First-principles data

crystal  space group  case  functional  remark  result
the gas-phase dissociation CBr2I → CBrI + Br  -  -  r2SCAN-D4//ωB97X-D3(BJ)  not checked against measurements  D_0 2.53 eV
amorphous In-Ga oxide (In:Ga = 1:2)  -  In atom (neighbours O at 2.07, 2.09, 2.11, 2.18 and 2.44 Å; nearest metal Ga at 3.12 Å; 2.35 Å from the defect) at an O vacancy (charge +1; the missing O was bonded to 2 In and 1 Ga; nearest metals Ga at 1.7 Å, In at 2.0 Å, In at 2.3 Å, Ga at 3.4 Å and Ga at 3.4 Å)  LAK on r2SCAN geometries  a learned potential made the glass; this form is never the stable one in HSE06  atomic s spin population ρs in the PAW sphere 0.002 electrons; p-orbital spin population in the atom's PAW sphere 0.000 electrons; d-projected spin population within the atomic PAW sphere 0.003 electrons
amorphous SiO₂ surface bearing 4.1 OH groups per nm²  -  reaction C5H13O2Si* + H2O → C5H14O3Si + H* at a full inhibitor layer of trimethoxy(propyl)silane (bound by Si(nPr)(OMe)3 + H* → SiC5H13O2* + CH4O; 2.8 per nm²), 1.45 nm² cell, gas at 10 Pa  transition-state theory on optB88-vdW//r2SCAN+rVV10  r2SCAN+rVV10 missed its lab check on layers' densities and losses; one patch of a glass that a learned potential made; the loss may only thin the layer; the slab has a lower form  log10 of the net rate per site in s⁻¹ at 150 °C, ignoring competing reactions -11.1; log10 of the net rate per site in s⁻¹ at 250 °C, ignoring competing reactions -9.0; log10 of the net rate per site in s⁻¹ at 350 °C, ignoring competing reactions -7.5; log10 of the net rate per site in s⁻¹ at 450 °C, ignoring competing reactions -6.5
TiN(100) slab, initially bare, with F surface coverage of 22.4 atoms per square nanometre  -  0.71 nm² cell  rev-vdW-DF2//r2SCAN+rVV10  a rebuilt layer, which a real surface needn't reach; the slab may be too thin  work function 7.63 eV; Φ(modified) − Φ(unmodified) 4.44 eV
vacant O site in amorphous In–Ga–Zn oxide (In:Ga:Zn = 2:1:2)  -  mean over sites, Fermi level at the conduction band minimum, against ½O2  hybrid DFT (HSE06)  a learned potential made the glass; not checked against measurements; some of its traps are shallow in r2SCAN, and may ionise in a larger cell  charged-state formation energy (q = 0) 3.47 eV
amorphous TiO₂ surface bearing 4.1 OH groups per nm²  -  reaction O-H* + MoCl5 → O-MoCl4* + HCl at a full inhibitor layer of acetic acid (bound by AcOH + OH* → C2H3O2* + H2O; 4.1 per nm²), less one molecule per cell,, 1.46 nm² cell, gas at 10 Pa  transition-state theory on optB88-vdW//r2SCAN+rVV10  not checked against measurements; from a constrained structure, not a true saddle; one patch of a glass that a learned potential made; with estimated vibrations  Arrhenius activation energy of the reaction from the adsorbed state at 400 °C 0.19 eV; log10(k/s⁻¹) from the adsorbed state at 400 °C 11.8; log10 of the reactive sticking coefficient at 400 °C 0.0
wurtzite AlN alloyed with Mg and Ta at 25% and 12.5% of the cation sites, respectively  -  (0001) film at -3% biaxial strain, one quasi-random Al30Mg12Ta6N48 cell  r2SCAN+rVV10  -  effective coordination number of nitrogen 3.8; mean bond length around N 1.909 Å
amorphous In-Ga-Zn oxide (In:Ga:Zn = 1:1:2)  -  O atom (bonded to 3 In and 1 Zn at 1.94 to 2.34 Å), defect-free, quenched sample 1  LAK on r2SCAN geometries  such values missed their lab check; a learned potential made the glass  C_Q (e²qQ/h) of ¹⁷O -2.57 MHz
titanium disilicide  Fddd, No. 70  C54 structure, axes b < a < c, in biaxial tension in (010), equal strains in the plane, free along its normal  DFT (r2SCAN)  past the first instability in r2SCAN  out-of-plane strain at 10% biaxial strain -2.8 %; out-of-plane strain at 12% biaxial strain -3.2 %; out-of-plane strain at 14% biaxial strain -3.4 %; out-of-plane strain at 16% biaxial strain -3.7 %; out-of-plane strain at 18% biaxial strain -3.9 %; out-of-plane strain at 20% biaxial strain -4.1 %
isolated neutral Br–Y atom pair  -  lowest electronic state found, spin-unrestricted  scalar-relativistic r2SCAN  -  net number of unpaired electrons at 1.3 Å 4; net number of unpaired electrons at 1.4 Å 2; net number of unpaired electrons at 1.5 Å 0.00; net number of unpaired electrons at 1.6 Å 0.00; net number of unpaired electrons at 1.8 Å 0.00; net number of unpaired electrons at 2 Å 0.00
OH adlayer on Al-terminated Al₃Ta(110)  -  1.4 nm² cell  RPBE//rev-vdW-DF2  not checked against measurements; the surface itself rearranges; at best metastable in rev-vdW-DF2; lies above a mixture of thinner and denser layers in rev-vdW-DF2; may be far too high, as forms that rebuild the surface were set aside  average formation energy per adsorbate at a coverage of 17.2 nm⁻², relative to gas-phase H₂O and H₂ -0.70 eV
amorphous oxide of In and Zn in the atomic ratio 1:3  -  In atom (bonded to 5 O at 2.07 to 2.17 Å), defect-free, quenched sample 2  HSE06 on r2SCAN geometries  such values missed their lab check, which had only other elements; a learned potential made the glass  ¹¹⁵In C_Q -150 MHz
reactant complex of the gas-phase reaction Mo(MeCp)(CO)(NO) + B(OH)(OSiH3)2 → MoH(OB(OSiH3)2)(MeCp)(CO)(NO)  -  singlet; second reactant: a molecular model of boron's hydroxyl; surface modeled: silica  r2SCAN-D4//ωB97X-D3(BJ)  not checked against measurements  ΔH(298 K) relative to separated reactants -159.7 kJ/mol
electron-impact cracking of SnF₃(NH₂) gas to SnF₃⁺ + NH₂ + 2e⁻  -  -  B2GP-PLYP-D3(BJ)//ωB97X-D3(BJ)  not checked against measurements  thermochemical threshold at 0 K 13.25 eV
amorphous In-Ga-Zn oxide (In:Ga:Zn = 10:1:1)  -  Zn atom (bonded to 4 O; 1.94 Å from the defect) at an O vacancy (charge +2; the missing O was bonded to 2 In, 1 Ga and 1 Zn; nearest metals Zn at 1.9 Å, In at 2.3 Å, In at 2.5 Å, Ga at 2.5 Å and Ga at 3.6 Å)  DFT (r2SCAN)  not checked against measurements; a learned potential made the glass; without the cell's charged background, about 0.2 eV higher per unit of positive charge; with the core hole its sign may differ  initial-state zinc 1s core-electron binding energy minus its mean value in the film without defects 0.67 eV; defect-induced initial-state shift in the Zn 1s binding energy of the same atom 0.64 eV
a free-standing (001) film of 6 cation layers cut from tetragonal (P42/nmc) Hf0.5Zr0.5O2  -  indexed on a 3.6 × 3.6 × 5.2 Å cell, Hf and Zr in alternate planes, at +1.5% biaxial strain, bare, held to its symmetry  PBEsol on r2SCAN+rVV10 geometries  not checked against measurements; keeps its phase only while its symmetry is held  surface energy γ (mean of both faces, relative to the equally strained crystal) 1.40 J m-2; energy difference ΔE relative to the undeformed monoclinic (P21/c) bulk crystal 522.2 meV per cation; absolute vacuum-level difference between the two surfaces 0.00 eV
Zn(C₂H₅)_ads on iridium (111)  -  -  rev-vdW-DF2  this method missed its lab check  formation energy, ΔE_form, using solid Zn, CH₄ gas and H₂ gas as references 0.38 eV
bare W(110)  -  reaction MoOF4 → MoF4* + O* at a full inhibitor layer of acetic acid (bound by AcOH → C2H3O2* + ½ H2; 7.4 per nm²), less one molecule per cell,, 1.48 nm² cell, gas at 10 Pa  transition-state theory on optB88-vdW//r2SCAN+rVV10  not checked against measurements; the inhibitors move aside, over an unknown barrier; the product can fall back, so it assumes a further step that takes 1 s; with estimated vibrations  log10 of the net rate per site in s⁻¹ at 250 °C, ignoring competing reactions 0.8; log10 of the net rate per site in s⁻¹ at 400 °C, ignoring competing reactions -2.5; log10 of the net rate per site in s⁻¹ at 550 °C, ignoring competing reactions -4.5
Al–Cl bond cleavage in Al(N(CH₃)₂)Cl₂* to give Al(N(CH₃)₂)Cl* and Cl* on the Al-terminated γ-TiAl(110) surface  -  -  RPBE//rev-vdW-DF2  -  forward activation barrier from the adsorbed reactant 0.24 eV; apparent activation barrier, referenced to the gas-phase reactant -1.09 eV
bixbyite In2O3  Ia-3  interstitial Fe, charge +3, 5 unpaired electrons  HSE06 (partly with r2SCAN force constants) + T-matrix  not checked against measurements; the defect's scattering is probably a little low; a weak resonance can come from the cell's size; leaves out scattering by the defect's spin or reorientation  resonance frequency for phonon scattering 1.4 THz
an isolated pair of neutral Zr and Nb atoms  -  lowest electronic state found, head-on collision, by centre-of-mass energy  scalar-relativistic Hartree-Fock  not checked against measurements  classical turning point at 3000 eV 0.4685 Å
isolated neutral Ca–Lu atom pair  -  lowest electronic state found, spin-unrestricted  scalar-relativistic r2SCAN  -  spin-squared expectation value ⟨S²⟩ at 1.3 Å 3.76; spin-squared expectation value ⟨S²⟩ at 1.4 Å 3.77; spin-squared expectation value ⟨S²⟩ at 1.5 Å 3.77; spin-squared expectation value ⟨S²⟩ at 1.6 Å 3.77; spin-squared expectation value ⟨S²⟩ at 1.8 Å 3.77; spin-squared expectation value ⟨S²⟩ at 2 Å 3.78
amorphous InGaZnO₄ quenched at 270 K/ps  -  In atom (bonded to 5 O; 3.04 Å from the defect) at an O vacancy (charge 0; the missing O was bonded to 2 In and 1 Ga; nearest metals Ga at 1.7 Å, In at 2.0 Å, In at 2.5 Å, Zn at 2.9 Å and In at 3.0 Å)  HSE06 on r2SCAN geometries  such values missed their lab check, which had only other elements; a learned potential made the glass; the sign means little, as η is near 1  ¹¹⁵In C_Q -387 MHz
conversion of Al(N(CH₃)₂)3* and ScI₃* into Al(N(CH₃)₂)3I* and ScI₂* on aluminum/scandium-terminated Al₃Sc(111)  -  -  harmonic transition-state theory on rev-vdW-DF2  this method missed its lab check on barriers  log10 of the forward reaction rate per site in s⁻¹ at unit coverages and 200 °C -1.3; log10 of the forward reaction rate per site in s⁻¹ at unit coverages and 300 °C 1.0; log10 of the forward reaction rate per site in s⁻¹ at unit coverages and 400 °C 2.6; log10 of the site-normalized backward rate constant in s⁻¹ at unit coverages, 300 °C 12.4
dissociative electron ionisation of an isolated BHCl₂ molecule into BHCl⁺, atomic chlorine and 2 outgoing electrons  -  -  B2GP-PLYP-D3(BJ)//ωB97X-D3(BJ)  not checked against measurements  thermochemical threshold at 0 K 12.67 eV
interstitial Na in amorphous Ga₂O₃  -  charge +1, Fermi level at mid-gap, mean over cells' lowest sites  HSE06 on r2SCAN geometries  not checked against measurements; a learned potential made the glass  E_sol (ref. free Na atom) -4.18 eV
substitutional In on the N site (In_N) in freestanding monolayer h-BN  -  -  hybrid DFT (HSE06)  such values missed their lab check  (0/1+) donor level above the valence band 1.71 eV; CTL (+1/0) w.r.t. vacuum -4.86 eV; (1-/0) acceptor level above the valence band 4.85 eV; CTL (0/-1) w.r.t. vacuum -1.72 eV
3-cation-layer free-standing (010) slab of C2/m θ-Al₂O₃  -  indexed on a 11.8 × 2.9 × 5.6 Å cell, bare  HSE06 on r2SCAN+rVV10 geometries  not checked against measurements  energy of the crystal that it was cut from relative to the bulk α (corundum, R-3c) phase 44.9 meV per cation
Ru(chd)(CO)3 adsorbed on Ru(0001) precovered with 3.8 NH per nm²  -  1.59 nm² cell, chd: 1,3-cyclohexadiene  rev-vdW-DF2  -  shortest bond between an Ru atom of the adsorbate and an Ru atom of the surface 2.66 Å; d_min(C–Ru), adsorbate C to surface Ru 2.03 Å; d_min(O–Ru), adsorbate O to surface Ru 2.21 Å; longest Ru–C bond in the adsorbed species 2.29 Å; longest carbon-carbon bond length in the adsorbate 1.54 Å; r(C–O) within the adsorbate 1.25 Å
suspended 5-cation-layer-thick membrane cut parallel to the (011) plane of polar orthorhombic HfO₂ (Pmn2_1)  -  indexed on a 3.4 × 5.1 × 3.8 Å cell, with 1 × (F⁻ added on the positive face and O replaced by F on the negative face) per 43 Å² cell  r2SCAN+rVV10  not checked against measurements; it may have no barrier to the lower form; only metastable  average cation Bader charge in cation layer 1 (counted from the positive polar surface) 2.66 e; average cation Bader charge in cation layer 2 (counted from the positive polar surface) 2.66 e; average cation Bader charge in cation layer 3 (counted from the positive polar surface) 2.66 e; average cation Bader charge in cation layer 4 (counted from the positive polar surface) 2.66 e; average cation Bader charge in cation layer 5 (counted from the positive polar surface) 2.65 e
calcium fluoride  Fm3̄m, No. 225  point defect Cᵢ  DFT (r2SCAN)  the guest may have taken a host atom's site  Bader charge of the C atom in charge state +4 2.65 e
the gas-phase dissociative ionization e⁻ + CuCl(NH3) → CuCl + NH3⁺ + 2 e⁻  -  -  CCSD(T)//ωB97X-D3(BJ)  not checked against measurements  thermochemical threshold at 0 K 12.05 eV